First-principles data

Bi1 Nb1 O6 Pb2 (space group #38) by DFT-r2SCAN (remark: doubtful: it includes the strain energy of another functional's geometry) → ΔH_f -1.79 eV atom⁻¹
aluminum nitride, +1.6% biaxial strain in the (10-10) plane by DFT-PBEsol → lowest zone-centre optic mode frequency (negative when imaginary) 230.2 cm^-1, average ε_∞ 4.616; vs measured: unstrained AlN (P63mc): electronic permittivity = 4.6
Ba1 O6 Pb1 Zr2 (space group #8), -0.75% biaxial strain in the (100) plane by mBJ (remark: doubtful) → harmonic average of the effective mass of holes over crystal directions 1.758 m_0
rock-salt titanium carbide (space group #225), at 2.5 GPa by MACE-MPA-0 (machine-learned potential) (remark: without LO-TO splitting) → highest Γ-point phonon frequency 471 cm^-1